First-principles data

[HSE06 on r2SCAN geometries] amorphous In-Ga-Zn oxide (In:Ga:Zn = 4:1:1), O atom (bonded to 3 In; 3.71 Å from the defect) at interstitial H (charge +1; as a hydroxyl; nearest metals Zn at 2.4 Å, Ga at 2.5 Å, In at 2.6 Å, In at 2.8 Å and In at 2.9 Å) (remark: such values missed their lab check; a learned potential made the glass): ¹⁷O QCC (C_Q) = 5.47 MHz
[HSE06 on r2SCAN geometries] amorphous ternary oxide containing gallium and zinc in a mole ratio of 5 to 1, O atom (bonded to 3 Ga at 1.87 to 1.92 Å), no defects, quench #8 (remark: such values missed their lab check; a learned potential made the glass): ¹⁷O QCC (C_Q) = 6.33 MHz
[LAK on r2SCAN geometries] amorphous InGaZnO₄ (a-InGaZnO₄), O atom (bonded to 3 Ga; 2.99 Å from the defect) at an O vacancy with one H 4.2 Å away (charge -1; as H on metal; the missing O was bonded to 2 In, 1 Ga and 1 Zn; the metals nearest to the vacant site are In at 1.6 Å, In at 2.0 Å, Zn at 2.2 Å, Ga at 3.3 Å and Ga at 3.4 Å) (remark: such values missed their lab check; a learned potential made the glass; metals trap two of the electrons, and in HSE06 such forms are almost never as stable as charge +1): ¹⁷O QCC (C_Q) = 5.38 MHz
[HSE06 on r2SCAN geometries] amorphous InGaZnO_x (In/Ga/Zn molar ratio 1/1/2), O atom (bonded to 1 In and 2 Ga; 3.03 Å from the defect) at an O vacancy holding one H (charge +1; as H on metal; the missing O was bonded to 2 Ga and 1 Zn; nearest metals Ga at 1.7 Å, Zn at 2.1 Å, Ga at 2.4 Å, Zn at 3.5 Å and Zn at 3.6 Å) (remark: such values missed their lab check; a learned potential made the glass): ¹⁷O QCC (C_Q) = 5.40 MHz
[DFT-r2SCAN] amorphous ternary oxide containing indium and zinc in a mole ratio of 2 to 1, O atom (bonded to 2 In and 2 Zn at 1.93 to 2.19 Å), no defects, quench #5 (remark: such values missed their lab check; a learned potential made the glass): ¹⁷O QCC (C_Q) = -1.84 MHz, ηQ = 0.56
[LAK on r2SCAN geometries] amorphous ternary oxide containing indium and gallium in a mole ratio of 2 to 1, O atom (bonded to 3 In and 1 Ga; 2.79 Å from the defect) at an O vacancy holding one H (charge -1; as H on metal; the missing O was bonded to 2 In and 2 Ga; nearest metals In at 1.9 Å, Ga at 2.1 Å, In at 2.2 Å, Ga at 2.3 Å and Ga at 3.4 Å) (remark: such values missed their lab check; a learned potential made the glass; it may ionize in a larger cell; metals trap two of the electrons, and in HSE06 such forms are almost never as stable as charge +1; includes a lasting rearrangement of the glass): ¹⁷O QCC (C_Q) = 2.91 MHz
[LAK on r2SCAN geometries] amorphous InGaZnO_x (In/Ga/Zn molar ratio 10/1/1), O atom (bonded to 3 In; 3.74 Å from the defect) at interstitial H (charge +1; as a hydroxyl; nearest metals Zn at 2.5 Å, In at 2.8 Å, In at 2.9 Å, In at 2.9 Å and In at 3.0 Å) (remark: such values missed their lab check; a learned potential made the glass): ¹⁷O QCC (C_Q) = 5.33 MHz
[HSE06 on r2SCAN geometries] amorphous ternary oxide containing gallium and zinc in a mole ratio of 1 to 5, O atom (bonded to 4 Zn; 2.93 Å from the defect) at interstitial H (charge -1; as a hydroxyl; nearest metals Zn at 2.3 Å, Zn at 2.3 Å, Ga at 2.4 Å, Zn at 2.4 Å and Zn at 2.6 Å) (remark: such values missed their lab check; a learned potential made the glass; it may ionize in a larger cell; metals trap two of the electrons, and in HSE06 such forms are almost never as stable as charge +1): ¹⁷O QCC (C_Q) = 1.76 MHz
[LAK on r2SCAN geometries] amorphous ternary oxide containing indium and zinc in a mole ratio of 1 to 2, O atom (bonded to 1 In and 3 Zn; 3.24 Å from the defect) at an O vacancy holding one H (charge +1; as H on metal; the missing O was bonded to 4 Zn; nearest metals Zn at 1.9 Å, Zn at 1.9 Å, Zn at 2.4 Å, Zn at 3.1 Å and Zn at 3.2 Å) (remark: such values missed their lab check; a learned potential made the glass): ¹⁷O QCC (C_Q) = 3.16 MHz
[HSE06 on r2SCAN geometries] amorphous In-Ga-Zn oxide (In:Ga:Zn = 2:3:1), O atom (bonded to 2 In, 1 Ga and 1 Zn; 3.14 Å from the defect) at interstitial H (charge +1; as a hydroxyl; nearest metals Ga at 2.3 Å, Ga at 2.5 Å, Ga at 2.5 Å, Ga at 2.9 Å and Zn at 3.0 Å) (remark: such values missed their lab check; a learned potential made the glass; includes a lasting rearrangement of the glass): ¹⁷O QCC (C_Q) = -3.35 MHz
[HSE06 on r2SCAN geometries] amorphous ternary oxide containing indium and gallium in a mole ratio of 1 to 2, O atom (bonded to 3 Ga; 2.77 Å from the defect) at interstitial H (charge -1; as H on metal; nearest metals Ga at 1.6 Å, In at 2.5 Å, Ga at 2.7 Å, Ga at 2.8 Å and In at 3.5 Å) (remark: such values missed their lab check; a learned potential made the glass; usually not the lowest form at this charge; includes a lasting rearrangement of the glass): ¹⁷O QCC (C_Q) = 5.32 MHz
[HSE06 on r2SCAN geometries] amorphous InGaZnO_x (In/Ga/Zn molar ratio 5/1/3), O atom (bonded to 2 In and 2 Zn; 3.07 Å from the defect) at an O vacancy with one H 3.7 Å away (charge +1; as H on metal; the missing O was bonded to 3 In and 1 Zn; the metals nearest to the vacant site are Zn at 1.6 Å, In at 2.1 Å, In at 2.6 Å, Zn at 3.0 Å and In at 3.0 Å) (remark: such values missed their lab check; a learned potential made the glass): ¹⁷O QCC (C_Q) = -2.66 MHz
[DFT-r2SCAN] amorphous ternary oxide containing indium and gallium in a mole ratio of 1 to 5, O atom (bonded to 2 In and 1 Ga at 1.80 to 2.18 Å), no defects, quench #8 (remark: such values missed their lab check; a learned potential made the glass): ¹⁷O QCC (C_Q) = 3.80 MHz, ηQ = 0.69
[HSE06 on r2SCAN geometries] amorphous InGaZnO_x (In/Ga/Zn molar ratio 1/3/6), O atom (bonded to 2 In and 2 Zn at 1.98 to 2.33 Å), no defects, quench #5 (remark: such values missed their lab check; a learned potential made the glass): ¹⁷O QCC (C_Q) = 4.14 MHz
[DFT-r2SCAN] amorphous InGaZnO_x (In/Ga/Zn molar ratio 2/1/3), O atom (bonded to 1 In, 1 Ga and 1 Zn at 1.81 to 2.12 Å), no defects, quench #7 (remark: such values missed their lab check; a learned potential made the glass): ¹⁷O QCC (C_Q) = 5.52 MHz, ηQ = 0.34
[HSE06 on r2SCAN geometries] amorphous InGaZnO_x (In/Ga/Zn molar ratio 1/3/2), O atom (bonded to 3 Ga at 1.81 to 1.89 Å), no defects, quench #6 (remark: such values missed their lab check; a learned potential made the glass): ¹⁷O QCC (C_Q) = 6.12 MHz
[HSE06 on r2SCAN geometries] amorphous InGaZnO_x (In/Ga/Zn molar ratio 1/4/1), O atom (bonded to 2 In, 1 Ga and 1 Zn; to 2 In and 1 Ga without the defect; 3.30 Å from the defect) at an O vacancy holding two H (charge +2; as one H on metal and a hydroxyl; the missing O was bonded to 2 Ga and 1 Zn; nearest metals Ga at 1.9 Å, Ga at 2.2 Å, Zn at 2.6 Å, Ga at 3.0 Å and Ga at 3.6 Å) (remark: such values missed their lab check; a learned potential made the glass): ¹⁷O QCC (C_Q) = 1.94 MHz
[HSE06 on r2SCAN geometries] amorphous InGaZnO_x (In/Ga/Zn molar ratio 1/2/1), O atom (bonded to 1 In and 2 Ga at 1.85 to 2.10 Å), no defects, quench #6 (remark: such values missed their lab check; a learned potential made the glass): ¹⁷O QCC (C_Q) = 7.12 MHz
[LAK on r2SCAN geometries] amorphous InGaZnO_x (In/Ga/Zn molar ratio 3/2/1), O atom (bonded to 3 In and 1 Zn; 3.17 Å from the defect) at an O vacancy holding one H (charge +1; as H on metal; the missing O was bonded to 2 In and 1 Ga; nearest metals Ga at 1.8 Å, In at 2.2 Å, In at 2.3 Å, In at 3.6 Å and Ga at 3.7 Å) (remark: such values missed their lab check; a learned potential made the glass): ¹⁷O QCC (C_Q) = -3.25 MHz
[HSE06 on r2SCAN geometries] amorphous InGaZnO_x (In/Ga/Zn molar ratio 2/1/2), O atom (bonded to 2 Ga and 2 Zn; to 2 Ga and 1 Zn without the defect; 3.16 Å from the defect) at an O vacancy holding one H (charge -1; as H on metal; the missing O was bonded to 2 In and 2 Zn; nearest metals In at 2.0 Å, Zn at 2.0 Å, In at 2.1 Å, Zn at 2.3 Å and Ga at 3.4 Å) (remark: such values missed their lab check; a learned potential made the glass; it may ionize in a larger cell; metals trap two of the electrons, and in HSE06 such forms are almost never as stable as charge +1): ¹⁷O QCC (C_Q) = 3.75 MHz
[HSE06 on r2SCAN geometries] amorphous In₂O₃ (a-In₂O₃), O atom (bonded to 4 In; 3.39 Å from the defect) at an O vacancy holding one H (charge +1; as H on metal; the missing O was bonded to 3 In; nearest metals In at 2.1 Å, In at 2.2 Å, In at 2.3 Å, In at 3.1 Å and In at 3.2 Å) (remark: such values missed their lab check; a learned potential made the glass): ¹⁷O QCC (C_Q) = 1.72 MHz
[DFT-r2SCAN] amorphous In-Ga-Zn oxide (In:Ga:Zn = 4:2:3), O atom (bonded to 1 In, 1 Ga and 1 Zn; 3.67 Å from the defect) at an O vacancy holding one H (charge -1; as H on metal; the missing O was bonded to 2 In and 1 Ga; nearest metals In at 1.8 Å, In at 1.8 Å, Ga at 2.1 Å, In at 3.1 Å and Ga at 3.2 Å) (remark: such values missed their lab check; a learned potential made the glass; it may ionize in a larger cell; metals trap two of the electrons, and in HSE06 such forms are almost never as stable as charge +1): ¹⁷O QCC (C_Q) = 4.19 MHz, ηQ = 0.45
[HSE06 on r2SCAN geometries] amorphous Ga-Zn oxide (Ga:Zn = 1:2), O atom (bonded to 1 Ga and 3 Zn at 1.86 to 2.16 Å) (the lower in coupling of 2 such), defect-free, quenched sample 4 (remark: such values missed their lab check; a learned potential made the glass): ¹⁷O QCC (C_Q) = -3.60 MHz
[HSE06 on r2SCAN geometries] amorphous In-Ga oxide (In:Ga = 3:1), O atom (bonded to 2 In and 1 Ga at 1.86 to 2.19 Å), defect-free, quenched sample 5 (remark: such values missed their lab check; a learned potential made the glass): ¹⁷O QCC (C_Q) = 4.14 MHz
[HSE06 on r2SCAN geometries] amorphous ternary oxide containing indium and zinc in a mole ratio of 1 to 3, O atom (bonded to 2 In and 2 Zn at 2.03 to 2.28 Å), no defects, quench #6 (remark: such values missed their lab check; a learned potential made the glass): ¹⁷O QCC (C_Q) = 2.49 MHz
[DFT-r2SCAN] amorphous ternary oxide containing gallium and zinc in a mole ratio of 1 to 1, O atom (bonded to 3 Ga and 1 Zn; to 3 Ga without the defect; 2.64 Å from the defect) at an O vacancy holding two H (charge +2; as one H on metal and a hydroxyl; the missing O was bonded to 2 Ga and 1 Zn; nearest metals Zn at 1.7 Å, Ga at 1.8 Å, Ga at 3.0 Å, Ga at 3.1 Å and Ga at 3.6 Å) (remark: such values missed their lab check; a learned potential made the glass; includes a lasting rearrangement of the glass): ¹⁷O QCC (C_Q) = 2.82 MHz, ηQ = 0.10
[DFT-r2SCAN] amorphous In-Ga-Zn oxide (In:Ga:Zn = 2:1:1), O atom (bonded to 3 In and 1 Ga at 1.95 to 2.26 Å), defect-free, quenched sample 8 (remark: such values missed their lab check; a learned potential made the glass; the sign means little, as η is near 1): ¹⁷O QCC (C_Q) = 1.91 MHz, ηQ = 0.98
[LAK on r2SCAN geometries] amorphous ternary oxide containing indium and zinc in a mole ratio of 1 to 1, O atom (bonded to 3 In and 1 Zn; 2.94 Å from the defect) at an O vacancy (charge 0; the missing O was bonded to 2 In and 2 Zn; nearest metals In at 1.7 Å, In at 2.0 Å, Zn at 2.1 Å, Zn at 2.5 Å and In at 3.6 Å) (remark: such values missed their lab check; a learned potential made the glass): ¹⁷O QCC (C_Q) = -2.41 MHz
[DFT-r2SCAN] amorphous ternary oxide containing gallium and zinc in a mole ratio of 2 to 1, O atom (bonded to 1 Ga and 2 Zn; 3.40 Å from the defect) at an O vacancy with one H 2.6 Å away (charge -1; as H on metal; the missing O was bonded to 3 Ga; the metals nearest to the vacant site are Ga at 1.4 Å, Ga at 1.6 Å, Ga at 2.2 Å, Ga at 3.4 Å and Zn at 3.4 Å) (remark: such values missed their lab check; a learned potential made the glass; metals trap two of the electrons): ¹⁷O QCC (C_Q) = -3.92 MHz, ηQ = 0.80
[DFT-r2SCAN] amorphous ternary oxide containing indium and gallium in a mole ratio of 1 to 1, O atom (bonded to 2 In and 1 Ga; 3.45 Å from the defect) at an O vacancy (charge +2; the missing O was bonded to 1 In and 2 Ga; nearest metals Ga at 2.2 Å, Ga at 2.3 Å, In at 2.5 Å, Ga at 2.8 Å and Ga at 3.6 Å) (remark: such values missed their lab check; a learned potential made the glass): ¹⁷O QCC (C_Q) = 4.59 MHz, ηQ = 0.51
[LAK on r2SCAN geometries] amorphous ternary oxide containing indium and zinc in a mole ratio of 1 to 5, O atom (bonded to 2 In and 2 Zn; 2.95 Å from the defect) at an O vacancy holding one H (charge +1; as H on metal; the missing O was bonded to 2 In and 2 Zn; nearest metals Zn at 2.0 Å, Zn at 2.0 Å, In at 2.2 Å, In at 2.9 Å and Zn at 3.2 Å) (remark: such values missed their lab check; a learned potential made the glass; the sign means little, as η is near 1): ¹⁷O QCC (C_Q) = -2.41 MHz
[HSE06 on r2SCAN geometries] amorphous In-Ga-Zn oxide (In:Ga:Zn = 3:1:1), O atom (bonded to 2 In and 1 Ga; to 3 In and 1 Ga without the defect; 3.71 Å from the defect) at interstitial H (charge -1; as a hydroxyl; nearest metals Ga at 2.4 Å, Zn at 2.5 Å, In at 2.6 Å, In at 2.8 Å and In at 2.9 Å) (remark: such values missed their lab check; a learned potential made the glass; it may ionize in a larger cell; metals trap two of the electrons, and in HSE06 such forms are almost never as stable as charge +1; includes a lasting rearrangement of the glass): ¹⁷O QCC (C_Q) = 3.06 MHz